First-principles data

## antiperovskite Ti3InN, -2% (001) biaxial strain
DFT (LDA) results
remark: without LO-TO splitting
maximum zone-center phonon frequency (no LO-TO splitting): 676 cm^-1

## rhombohedral Ba1 Ga1 (No. 166), uniaxially strained by +3% along [11-20], zero transverse strain
DFT-PBEsol results
remark: without LO-TO splitting
maximum zone-center phonon frequency (no LO-TO splitting): 210 cm^-1

## orthorhombic B2 Ni1 Ti2 (No. 65)
DFT-r2SCAN results
remark: without LO-TO splitting
maximum zone-center phonon frequency (no LO-TO splitting): 837 cm^-1

## hexagonal Li1 P1 Sr1 (No. 187), -1.2% (11-20) biaxial strain
SG4 results
remark: without LO-TO splitting
maximum zone-center phonon frequency (no LO-TO splitting): 452 cm^-1

## cubic magnesium telluride (No. 216), uniaxially strained by +1% along [110]
DFT-PBEsol results
remark: without LO-TO splitting
maximum zone-center phonon frequency (no LO-TO splitting): 238 cm^-1
observed: unstrained MgTe (phase not stated): zone-centre TO phonon = 235 cm⁻¹ (300 K, Raman spectroscopy)

## tetragonal In1 Sc2 Zr1 (No. 123)
DFT-PBEsol results
remark: without LO-TO splitting
maximum zone-center phonon frequency (no LO-TO splitting): 213 cm^-1

## Zn2ScPd2 (C2/m), on the lattice of Mg2ScPd2
HSE12 results
remark: without LO-TO splitting
maximum zone-center phonon frequency (no LO-TO splitting): 189 cm^-1

## rhombohedral Ca1 Se1 Sr1 Te1 (No. 160)
PET-OMat-S+D3(BJ) (machine-learned potential) results
remark: without LO-TO splitting
maximum zone-center phonon frequency (no LO-TO splitting): 210 cm^-1

## triclinic Au1 Ca1 F5 (No. 2), (001)-plane biaxial strain: +1%, cell clamped out of plane
DFT-r2SCAN results
remark: without LO-TO splitting
maximum zone-center phonon frequency (no LO-TO splitting): 604 cm^-1

## AlB2-type zirconium diboride, +1% (10-10) biaxial strain
MACE-MPA-0 (machine-learned potential) results
remark: without LO-TO splitting
maximum zone-center phonon frequency (no LO-TO splitting): 724 cm^-1

## monoclinic Ge1 Si7 (No. 8), (001)-plane biaxial strain: -2.4%, cell clamped out of plane
LC-ωPBE results
remark: without LO-TO splitting
maximum zone-center phonon frequency (no LO-TO splitting): 589 cm^-1

## monoclinic Nb1 Rh1 (No. 10)
DFT-r2SCAN results
remark: without LO-TO splitting
maximum zone-center phonon frequency (no LO-TO splitting): 206 cm^-1

## monoclinic Bi2 Ca1 In4 (No. 12)
DFT-PBEsol results
remark: without LO-TO splitting
maximum zone-center phonon frequency (no LO-TO splitting): 157 cm^-1

## monoclinic Pb1 S1 Se1 Sn1 (No. 8)
DFT-r2SCAN results
remark: without LO-TO splitting
maximum zone-center phonon frequency (no LO-TO splitting): 258 cm^-1

## cubic zirconium dioxide
PET-OMat-S (machine-learned potential) results
remark: without LO-TO splitting
maximum zone-center phonon frequency (no LO-TO splitting): 545 cm^-1
observed: ZrO2 (monoclinic, P21/c): highest zone-centre phonon = 757 cm⁻¹ (highest Raman-active mode, Raman spectroscopy)

## tetragonal Mn1 O6 Sn1 Sr2 (No. 87), -2.4% (001) biaxial strain
DFT-r2SCAN results
remark: without LO-TO splitting
maximum zone-center phonon frequency (no LO-TO splitting): 816 cm^-1

## Ga5N2As3 (R3m), at 3 GPa
DFT-r2SCAN results
remark: without LO-TO splitting
maximum zone-center phonon frequency (no LO-TO splitting): 636 cm^-1

## cubic V1 W1 (No. 227), +0.75% (111) biaxial strain
DFT-r2SCAN results
remark: without LO-TO splitting
maximum zone-center phonon frequency (no LO-TO splitting): 292 cm^-1

## rhombohedral O6 Pb1 Sc2 Sn1 (No. 146)
SG4 results
remark: without LO-TO splitting
maximum zone-center phonon frequency (no LO-TO splitting): 653 cm^-1

## Ba2Mg3Ag (R-3m)
DFT-PBEsol results
remark: without LO-TO splitting
maximum zone-center phonon frequency (no LO-TO splitting): 228 cm^-1

## tetragonal Pt1 Si3 Sr1 (No. 107), at p = 5 GPa
DFT-HSE06 results
remark: without LO-TO splitting
maximum zone-center phonon frequency (no LO-TO splitting): 402 cm^-1

## rhombohedral Ga1 In2 N5 Y2 (No. 166), -2.25% (10-10) biaxial strain
DFT-HSE06 results
remark: without LO-TO splitting
maximum zone-center phonon frequency (no LO-TO splitting): 637 cm^-1

## AgSn2 (Fm-3m), -1.6% biaxial strain in the (111) plane
DFT-r2SCAN results
remark: without LO-TO splitting
maximum zone-center phonon frequency (no LO-TO splitting): 120 cm^-1

## rhombohedral Ba2 Br6 K1 Tl1 (No. 146), using the KTlPb2Br6 cell parameters
DFT-r2SCAN results
remark: without LO-TO splitting
maximum zone-center phonon frequency (no LO-TO splitting): 157 cm^-1